Computed values

PBEsol on HSE06 geometries predicts that a Hg dopant on a Si site in 4H-SiC (4H polytype, charge +1, spin 3/2, on the hexagonal site of Si, about C3v symmetry) (remark: such values missed their lab check; not corrected for spin contamination; values under 150 MHz may be the supercell's) has a zero-field splitting D (spin-spin part only) of 105 MHz and a size of the zero-field splitting E (spin-spin part only) of 0.00 MHz.